Calculated properties

α-cristobalite SiO2(101) with 4.9 single silanols per nm², reaction O-Hf(C5H5)(NMe2)2* + N2H4 → O-Hf(C5H5)(NMe2)(NHNH2)* + HNMe2 (co-reactant's ligand exchange; following O-H* + HfCp(NMe2)3 → O-Hf(C5H5)(NMe2)2* + HNMe2; the grafted Hf is bonded to one O of the surface), 1.63 nm² cell by ωB97M-V//r2SCAN+rVV10 (remark: r2SCAN+rVV10 missed its lab check on barriers; a lower path may exist) => activation energy from the adsorbed state 1.28 eV, ΔE‡ measured from the infinitely separated reactants 0.46 eV, reverse activation energy from the adsorbed products 1.07 eV